[TM] Cl5Rb2Tl [I4mm, tetragonal]: electron band mass = 0.56 m₀